| formula | symmetry | functional | shear elastic modulus [GPa] | elastic modulus (E) [GPa] | ν | calculated density [g/cm3] | K [GPa] | elastic anisotropy index Aᵁ |
|---|---|---|---|---|---|---|---|---|
| Ni₂LaSi | #194 | DFT-r2SCAN | 35.0 | 95.0 | 0.36 | 6.76 | 110 | 2.4 |